r2SCAN+rVV10 run on P6/mmm SrPd5(11-21) on I4/mcm V5Si3(101) finished: separation work = 4.20 J/m2, shortest nearest-neighbour distance across the interface = 2.29 angstrom, Φ(SrPd5) − Φ(V5Si3) = 0.120 eV
r2SCAN+rVV10 run on Na (110) (Im-3m) on top of TiAl3 (112) (I4/mmm) finished: separation work = 1.04 J/m2, shortest nearest-neighbour distance across the interface = 2.90 angstrom, Φ(Na) − Φ(TiAl3) = -1.28 eV